With DFT-HSE06, we obtain for substitutional technetium on the zirconium site (Tc_Zr) in baddeleyite (ZrO2) (spin magnetic moments of 2 and 3 μB in charge states +1 and 0, respectively) a generalized coordinate change ΔQ, charge states +1/0 of 3.57 amu^½ Å and a max. atomic displacement, +1/0 of 0.41 Å.

Calculations on Au on Si's site in 3C-SiC [F-43m] (3C polytype, charge -1, spin 1, about C3v symmetry, nucleus: Au with 4 C at 2.11 to 2.14 Å, part of the defect and with the most spin) with r2SCAN on HSE06 geometries (remark: the ground state is unsure) yield a Voronoi spin population of the atom of 0.407 electrons.

With DFT-r2SCAN, we obtain for vacancy-mediated migration of tungsten in RhAl [Pm-3m, #221] (substitutional on the Rh site, paired with V_Rh) a net atomic charge of W from Bader analysis, lowest-energy state of -2.57 e, a W magnetic moment in the lowest-energy configuration of 0 μ_B, a defect relaxation volume in the ground state of -0.1 Å^3, a shortest W-Al distance in the lowest-energy state of 2.58 Å and a shortest W-Rh distance in the lowest-energy state of 3.01 Å.

With LDA on PBEsol geometries, we obtain for randomly placed Ga atoms on Al sites in CuAl2 [I4/mcm] (24.8 per 100 lattice sites, or 37% of the Al sites) a Fermi-level DOS per atom of 0.31 states/(eV atom).

With RPBE//rev-vdW-DF2, we obtain for scission of surface-bound CH2OH into surface-bound CH2 and OH on Ir(100) an intrinsic activation energy of the surface step, from the adsorbed reactant of 0.75 eV.

With DD-r2SCAN, we obtain for the bismuth–gold complex (Bi_Si–Au_Si) in Si (spin magnetic moments of 3 and 2 μB in charge states +1 and 0, respectively, metastable in charge state 0) (remark: the spin is unsure; such values missed their lab check) a vertical photoluminescence energy for electron capture at charge +1 of 0.82 eV, an E_opt (vertical), electron photoionization to the conduction band from charge 0 of 1.00 eV, a vertical luminescence energy for valence-band hole capture, initial defect charge 0 of 0.15 eV and a vertical absorption energy for exciting a valence band electron to the defect at charge +1 of 0.33 eV.

With transition-state theory with Eckart tunneling on ωB97M-V//ωB97X-D3(BJ), we obtain for the gas-phase abstraction Co(Me-amd)2 + OH → Co(CH3NC(CH2)NCH3)(Me-amd) + H2O (Me-amd: N,N'-dimethylacetamidinate) (remark: not checked against measurements; overstated, as the saddle lies below the reactants) a log10 of the per-collision reaction probability at 100 °C in the high-pressure limit of -0.1, a log10 of the per-collision reaction probability at 200 °C in the high-pressure limit of -0.5, a log10 of the per-collision reaction probability at 300 °C in the high-pressure limit of -1.0 and a log10 of the per-collision reaction probability at 400 °C in the high-pressure limit of -1.4.

With rev-vdW-DF2, we obtain for the transition state for diffusion of N into the Si/Ti-terminated Ti5Si3(0001) surface (the most weakly bound atom of an adsorbed layer of 10.4 N atoms/nm² (5 per cell), with the others left on the surface, between its most stable site on the surface and that up to 2.15 Å deep) (remark: the highest saddle may be that of a move along the surface; rough, as the saddle is mainly a motion of other atoms) a smaller of the two nitrogen normal-mode frequencies transverse to the reaction path with the host immobilized of 509 1/cm and a higher of the two N vibrational frequencies perpendicular to the path (host atoms fixed) of 815 1/cm.